Simulation summary

1. LiPb2 (#141): r2SCAN, from the optical spectrum free-carrier plasma energy 4.98 eV
2. F8LiN2NaW2 (#5): r²SCAN ΔHf -2.4 eV atom⁻¹
3. BO4Re (#141): HSE06 calculated smallest direct gap 1.39 eV
4. LuAlCO (P-3m1): r²SCAN density 7.52 g cm⁻³, signed distance to the hull of all other phases (positive above) 5 meV per atom, energy of cohesion 6.47 eV atom⁻¹
5. MnPd2H (I-4m2): r²SCAN magnetic moment per atom 0.0 Bohr magnetons per atom
6. F2Pb (#186): r2SCAN, of the electrons alone, at long wavelengths real part of the refractive index 1.823, birefringence Δn 0.033; vs lab value: F2Pb (phase not stated): refractive index = 1.78 (at 500 nm, 298 K)
7. FeAuSe2 (I-42d): r2SCAN+rVV10 (remark: the magnetic order is undecided) magnetic moment per atom 0.0 Bohr magnetons per atom
8. InS (#58), element: In: PBEsol, harmonic PBEsol rms displacement of In along one axis at 298 K 0.118 Å